First-principles data

We ran r2SCAN-D4//ωB97X-D3(BJ) on gaseous MnCp(CO)(PH3) (name: carbonyl(cyclopentadienyl)(phosphine)manganese) (remark: the singlet is spin-contaminated, so the true gap may differ much; a ground state's spin is unsure) and found that its electronic energy of the singlet relative to the triplet is 0.25 eV.
We ran PBE0-D3(BJ)//ωB97X-D3(BJ) on gaseous NiH(iPr-amd) (name: (N,N'-diisopropylacetamidinato)hydridonickel) (remark: the singlet is spin-contaminated, so the true gap may differ much) and found that its electronic energy of the singlet relative to the triplet is 0.28 eV.